First-principles data

Task: estimate the PBE+D3(BJ) result for Hf₃ZrS₆Se₂ [#6].
Answer: hole mass (harmonic mean over directions) 0.400 m_e, shear modulus (Hill average) 27.79 GPa and Young's modulus (Hill average) 67.37 GPa

Q: What does r²SCAN give for Hg₂Cd₂S₃Se [#156]?
A: The hole mass (harmonic mean over directions) is 0.139 m_e.

Q: What does PBEsol give for the hafnium zirconium oxide Hf₃ZrO₈ [#38] (+0.8% uniaxial strain along [100]) (remark: doubtful)?
A: The hole mass (harmonic mean over directions) is 1.186 m_e.

Task: estimate the r²SCAN result for the indium gallium nitride InGa₅N₆ [#8].
Answer: hole mass (harmonic mean over directions) 0.462 m_e

Task: estimate the PBEsol+D3(BJ) result for GeSi₂O₆ [#21] (-1.6% biaxial strain in the (010) plane) (remark: doubtful).
Answer: hole mass (harmonic mean over directions) 2.931 m_e

Q: What does LDA give for a freestanding sheet of tin oxide SnO?
A: The hole mass (harmonic mean over directions) is 1.103 m_e.

Q: What does PBE give for Cd4S3Se [P-43m] (+1% uniaxial strain along [110])?
A: The hole mass (harmonic mean over directions) is 0.246 m_e, the energy relative to the unstrained cell is 0.345 meV/atom and the uniaxial stress, positive in tension is 0.465 GPa.

Q: What does r²SCAN give for the cadmium mercury zinc selenide CdHgZnSe₃ [#156]?
A: The hole mass (harmonic mean over directions) is 0.152 m_e.

Q: What does PBEsol give for the yttrium scandium gallium nitride Y₂ScGaN₄ [#10]?
A: The hole mass (harmonic mean over directions) is 0.327 m_e, the shear modulus (Hill average) is 99.66 GPa, the Young's modulus (Hill average) is 252.0 GPa, the Poisson's ratio (Hill average) is 0.264 and the longitudinal speed of sound in a polycrystal is 7.300 km/s.

Q: What does PBEsol give for the scandium gallium nitride Sc₇GaN₈ [#187]?
A: The hole mass (harmonic mean over directions) is 0.309 m_e.

Q: What does r²SCAN give for RbPbI₂Br [#47] (at 1.5 GPa)?
A: The hole mass (harmonic mean over directions) is 0.369 m_e.

Q: What does SCAN give for the scandium aluminum nitride ScAlN₂ [#8] (-0.5% biaxial strain in the (010) plane)?
A: The hole mass (harmonic mean over directions) is 2.843 m_e.